Calculated properties

Calculations on tetragonal TaAg8 (I4/mmm, #139) (external pressure of 8 GPa) with PBEsol yield an average volume per atom of 16.0 Å³/atom.
With r2SCAN+D3(BJ), we obtain for monoclinic VSn2TaTe7Se (Pm, #6) (external pressure of 8 GPa) a computed E_gap of 0.00 eV.
With PBEsol, we obtain for TaO3 (Pm-3m) a formation energy from the elements of -2.28 eV per atom.
Calculations on tetragonal LaNiRhSn2 (P4/nmm, #129) ((001) biaxial strain, ε = -3%) with PET-OMat-S (machine-learned potential) yield a strain energy per atom of 13.00 meV per atom and an average in-plane stress (σxx + σyy)/2 (tensile > 0) of -3.386 GPa.
Calculations on ScPb2TaO6 (P4/mcc) with SevenNet-l3i5 (machine-learned potential) yield an average volume per atom of 13.7 Å³/atom.
Calculations on rhombohedral CdTl4P4Se (R3m, #160) with SevenNet-0+D3(BJ) (machine-learned potential) yield a formation energy from the elements of 0.10 eV per atom.
Calculations on Mo2AlCo5 (Amm2) with SevenNet-l3i5 (machine-learned potential) yield a formation energy from the elements of -0.14 eV per atom.
Calculations on FeB-type manganese monoboride ((010) biaxial strain, ε = -0.75%) with SCAN yield an electronic DOS in a window of about ±0.2 eV centered on the Fermi energy of 0.208 states/eV per atom, a spin polarization P close to the Fermi level of -25.02 % and a largest local spin magnetic moment μ_spin of 2.256 μB.
Calculations on RuRh2In3 (I4/mmm) (I4/mmm order with 56% unlike pairs) with PBEsol yield a total-energy difference E − E(ordered P4/mmm) of -9.081 meV per atom.
With PBEsol+DMFT, we obtain for orthorhombic Ru3NiAl4 (Cmmm, #65) (uniaxially strained by -0.8% along [001]) a max. long-lived d moment (PM state) of 0.069 μB, a largest equal-time local magnetic moment of any d shell of 1.367 μB and a QP mass enhancement of 1.164.
With r²SCAN, we obtain for trigonal RbMgBiCl6 (P312, #149) a formation energy from the elements of -1.75 eV per atom.
With PBEsol, we obtain for tetragonal InFeIr2 (P4/mmm, #123) (P4/mmm ordered phase, 33% dissimilar pairs) a net spin moment of 0.75 Bohr magnetons per atom.
With GW (G₀W₀@r2SCAN), we obtain for tetragonal Ba3HfSnO7 (I4mm, #107) a computed minimum direct band gap of 4.970 eV.
Calculations on rhombohedral ZnInSbSe (R3m, #160) with PBEsol yield a density of 5.494 g/cm3, an avg. NN distance rNN of 2.614 Å, a lattice parameter a of 4.354 Å, a length of lattice vector c of 21.04 Å and a Zn-site bond length averaged over the 4 nearest neighbours of 2.607 Å.
With HSE06+D3, we obtain for orthorhombic C2H6ISb (Pbca, #61) a lattice parameter a of 6.704 Å, a b lattice parameter of 10.87 Å, a length of lattice vector c of 16.77 Å, a density of 3.031 g/cm3 and an avg. NN distance rNN of 1.369 Å.
Calculations on tetragonal neptunium (P4/nmm, #129) ((001) biaxial strain, ε = +2%) with HSE06 yield an electronic DOS in a window of about ±0.2 eV centered on the Fermi energy of 1.228 states/eV per atom, a Fermi-surface average of vF of 2.927 10⁵ m/s, a strain energy per atom of 29.84 meV per atom and an average in-plane stress (σxx + σyy)/2 (tensile > 0) of 12.54 GPa.
With MS-PBEl, we obtain for Rh10HfGe5 (Pm) an electronic DOS in a window of about ±0.4 eV centered on the Fermi energy of 0.463 states/eV per atom.
Calculations on monoclinic LuScGe2O7 (C2, #5) with PBEsol (remark: without LO-TO splitting) yield a highest phonon wavenumber at q = 0 (without LO–TO splitting) of 910 1/cm.
With PET-MAD-S 1.6+D3(BJ) (machine-learned potential), we obtain for triclinic Sb2S7 (P-1, #2) ((001) biaxial strain, ε = -2%) an average volume per atom of 25.3 Å³/atom.
With r2SCAN+rVV10, we obtain for trigonal NbWSe2Te2 (P3m1, #156) ((0001) biaxial strain, ε = +0.5%) a lattice parameter a of 3.519 Å, a length of lattice vector c of 27.13 Å, a density of 7.876 g/cm3, an avg. NN distance rNN of 2.654 Å, a minimum distance from Te to its nearest neighbors of 2.721 Å and a distance from Te to its farthest first-shell neighbor of 2.797 Å.
With r2SCAN+D3(BJ), we obtain for trigonal platinum(IV) sulfide (P-3m1, #164) (keeping the NiS2 lattice) an incompressibility of 114 GPa.
With r²SCAN, we obtain for trigonal Sc9Al3SO2 (P-3m1, #164) (keeping the Y9Al3SO2 lattice) a computed E_gap of 0.00 eV.
With SevenNet-l3i5 (machine-learned potential), we obtain for La2Ga2In2O (I4/mmm) a formation energy from the elements of -0.94 eV per atom.
With EAM (force field), we obtain for orthorhombic Co3AgCu3 (Imm2, #44) a lowest zone-center optical phonon frequency (negative if imaginary) of 65.19 1/cm.